* rhombohedral Zn$_6$Ga$_8$Sn (space group #148): r2SCAN colour parameter L* 94, a* value 0.00, yellowness (b*) -1, CIELAB chroma C* 1
* monoclinic C$_6$H$_{14}$Cl$_2$N$_8$Sn (space group #14): HSE06 theoretical E$_g$ 5.82 eV
* tetragonal Ca$_5$AgAl$_2$ (space group #140): r2SCAN unscreened Drude plasma energy 2.46 eV, minimum unscreened plasma energy over polarizations 2.33 eV, lowest plasmon excitation energy 10.32 eV, localised surface plasmon Q factor (−ε$_1$/ε$_2$) for 633 nm light 0.99, solar absorptance at zero transmittance 31 %, VLT (10 nm film) 43 %
* Zr3PdPt2In3 (space group P-62m): r2SCAN unscreened Drude plasma energy 2.74 eV, minimum unscreened plasma energy over polarizations 0.88 eV, lowest plasmon excitation energy 13.18 eV, solar absorptance at zero transmittance 46 %, VLT (10 nm film) 16 %, hyperbolic spectral bandwidth Δ(ħω) 0.33 eV
* KTlTcCl6 (space group P-31c): r2SCAN+rVV10 valence-band separation E$_{v1}$ − E$_{v2}$ within the VBM spin channel 0.09 eV
* rhombohedral TlCmS$_2$ (space group #166): r2SCAN+rVV10 net magnetisation 0.00 μB per formula unit
* orthorhombic Y$_5$In (space group #38): r2SCAN maximum spin moment within an atomic sphere 0.31 μB
* Bi3CmS6 (space group P21/m): HSE06 theoretical E$_g$ 1.86 eV
* tetragonal BaLaPt$_2$ (space group #123): r2SCAN Ba 5p orbital occupancy per atom 5.9, occupied Ba 5p band center relative to the Fermi level -14.03 eV, La 5d orbital occupancy per atom 2.2, occupied La 5d band center relative to the Fermi level -3.21 eV, La 4f orbital occupancy per atom 0.2, occupied La 4f band center relative to the Fermi level -2.77 eV
* RuSnSr4O8 (space group P4/mmm): r2SCAN N(E$_F$) including spin-orbit coupling 0.17 per eV per atom
* monoclinic Sc$_4$AsP$_2$S (space group #10): r2SCAN scandium 3d density of states at the Fermi energy per eV per scandium atom 0.37, arsenic 4s density of states at the Fermi energy per eV per arsenic atom 0.001, arsenic 4p density of states at the Fermi energy per eV per arsenic atom 0.069, phosphorus 3p density of states at the Fermi energy per eV per phosphorus atom 0.055, sulfur 3p density of states at the Fermi energy per eV per sulfur atom 0.045
* monoclinic AgSbTe (space group #12): r2SCAN+rVV10 silver 4d density of states at the Fermi energy per eV per silver atom 0.070, antimony 5s density of states at the Fermi energy per eV per antimony atom 0.027, antimony 5p density of states at the Fermi energy per eV per antimony atom 0.17, tellurium 5s density of states at the Fermi energy per eV per tellurium atom 0.007, tellurium 5p density of states at the Fermi energy per eV per tellurium atom 0.33